DFT results

low-density amorphous InGaZnO<sub>4</sub> (5.24 g/cm³), O atom (bonded to 2 Ga and 1 Zn at 1.84 to 1.93 Å), defect-free, quenched sample 5; r²SCAN (remark: such values missed their lab check; a learned potential made the glass); ¹⁷O C_Q 5.51 MHz; quadrupolar asymmetry parameter η<sub>Q</sub> 0.66
In-Ga-Zn oxide (amorphous, 1:2:1 metal atomic ratio), O atom (bonded to 1 In, 1 Ga and 2 Zn; 2.78 Å from the defect) at an O vacancy (charge +2; the missing O was bonded to 3 Ga; nearest metals Ga at 2.0 Å, Ga at 2.1 Å, Ga at 2.2 Å, Zn at 2.7 Å and Zn at 3.1 Å); HSE06 on r²SCAN geometries (remark: such values missed their lab check; a learned potential made the glass); ¹⁷O C_Q -3.31 MHz
In-Ga-Zn oxide (amorphous, 2:2:1 metal atomic ratio), O atom (bonded to 3 In and 1 Ga; 3.91 Å from the defect) at interstitial H (charge +1; as a hydroxyl; nearest metals In at 2.3 Å, Ga at 2.6 Å, In at 2.6 Å, In at 2.7 Å and Ga at 2.9 Å); HSE06 on r²SCAN geometries (remark: such values missed their lab check; a learned potential made the glass); ¹⁷O C_Q -1.45 MHz